- (2×1) Si(100) with H on every dimer atom, one each, etch step (*Ge)2(*SiH)SiH + H2O2(g) → (*Ge)(*SiH)SiH(OH) + *Ge(OH) (H2O2 breaking the Si-Ge back bond; Ge in place of two of the site's Si neighbours), 1.18 nm² cell: r2SCAN+rVV10 (remark: a structure isn't fully relaxed) Si-O separation at the saddle point (bond formed in the reaction) 1.91 angstrom, Ge-O separation at the saddle point (bond formed in the reaction) 3.10 angstrom, r‡(O-O), bond cleaved in the reaction 1.77 angstrom, Si-Ge separation at the saddle point (bond broken in the reaction) 2.43 angstrom, lower bound on the imaginary frequency of the first-order saddle point 339 1/cm
- silanol-terminated SiO2(101) in the α-cristobalite structure, α_OH = 4.9 OH/nm² (single silanols only), reaction O-SiH2(NEt2)* + N2O → O-SiH(NEt2)(OH)* + N2 (oxidant's insertion; following O-H* + SiH2(NEt2)2 → O-SiH2(NEt2)* + HNEt2; the grafted Si is bonded to one O of the surface), 1.63 nm² cell: r2SCAN+rVV10 d(Si–O) at the TS (bond formed) 1.90 angstrom, d(H–O) at the TS (bond formed) 1.71 angstrom, TS bond length of the Si–H bond that is cleaved 1.55 angstrom, TS bond length of the O–N bond that is cleaved 1.48 angstrom, minimum possible magnitude of the imaginary frequency at the saddle point 891 1/cm
- amorphous Si3N4 with 4.3 NH2 and 4.3 NH per nm², etch step (*N)3SiF + H2O(g) → (*N)2SiF(OH) + *NH (H2O breaking the Si-N back bond), at a site where one Si atom starts bonded to F at 1.59, N at 1.73, N at 1.76, N at 1.78 Å, 1.16 nm² cell: r2SCAN+rVV10 (remark: one patch of a glass that a learned potential made; one site of one small amorphous model; the surface is metastable, as it has a lower form) Si-O separation at the saddle point (bond formed in the reaction) 1.85 angstrom, N-H separation at the saddle point (bond formed in the reaction) 1.47 angstrom, O-H separation at the saddle point (bond broken in the reaction) 1.08 angstrom, Si-N separation at the saddle point (bond broken in the reaction) 2.24 angstrom, lower bound on the imaginary frequency of the first-order saddle point 400 1/cm